* gaseous AlCl2(NCO), name: dichloro(isocyanato)aluminium: ωB97X-D3(BJ) centre-to-ligand Al–Cl distance 2.067 angstrom, interatomic distance d(Al-N) 1.746 angstrom, angle between two Al–Cl bonds 120 deg, angle Cl-Al-N 120 deg
* gaseous AlCl2(OSiH3)⁻, doublet, anion of: dichloro(siloxo)aluminium: ωB97X-D3(BJ) centre-to-ligand Al–Cl distance 2.198 angstrom, interatomic distance d(Al-O) 1.749 angstrom, angle between two Al–Cl bonds 108 deg, smallest angle between Al–Cl and Al–O bonds at the same Al atom 106 deg, largest Cl–Al–O bond angle 108 deg
* encounter complex for gas-phase conversion of SnCl<sub>2</sub> and Al(CH<sub>3</sub>)<sub>3</sub> into Sn(CH<sub>3</sub>)Cl and Al(CH<sub>3</sub>)<sub>2</sub>Cl by ligand exchange, singlet: ωB97X-D3(BJ) distance between the Al and Cl atoms that become bonded in the reaction 4.36 angstrom, Mayer bond index of the Al-Cl bond that the reaction creates 0.00
* intermediate in the gas-phase ligand-exchange reaction MoOCl<sub>4</sub> + Al(CH<sub>3</sub>)<sub>3</sub> → MoO(CH<sub>3</sub>)Cl<sub>3</sub> + Al(CH<sub>3</sub>)<sub>2</sub>Cl, singlet, with both the old and the new bonds: ωB97X-D3(BJ) distance between the Al and Cl atoms that become bonded in the reaction 2.27 angstrom, Mayer bond index of the Al-Cl bond that the reaction creates 0.54
* the product complex of the gas-phase ligand exchange InCl3 + AlH3 → InHCl2 + AlH2Cl, singlet: ωB97X-D3(BJ) distance between the Al and Cl atoms that become bonded in the reaction 2.10 angstrom, Mayer bond index of the Al-Cl bond that the reaction creates 1.18
* encounter complex for gas-phase conversion of SiCl(CH<sub>3</sub>)<sub>3</sub> and AlH<sub>3</sub> into SiH(CH<sub>3</sub>)<sub>3</sub> and AlH<sub>2</sub>Cl by ligand exchange, singlet: ωB97X-D3(BJ) distance between the Al and Cl atoms that become bonded in the reaction 2.48 angstrom, Mayer bond index of the Al-Cl bond that the reaction creates 0.39
* gaseous AlCl3(C2H4), name: trichloro(ethylene)aluminium: ωB97X-D3(BJ) centre-to-ligand Al–Cl distance 2.096 angstrom, centre-to-ligand Al–C distance 2.534 angstrom, smallest C2H4-Al-Cl angle 96 degrees, largest C2H4-Al-Cl angle 102 degrees, angle between two Al–Cl bonds 117 deg
* gaseous AlCl3(CO), name: carbonyltrichloroaluminium: ωB97X-D3(BJ) centre-to-ligand Al–Cl distance 2.089 angstrom, interatomic distance d(Al-C) 2.207 angstrom, angle C-Al-Cl 97 deg, angle between two Al–Cl bonds 118 deg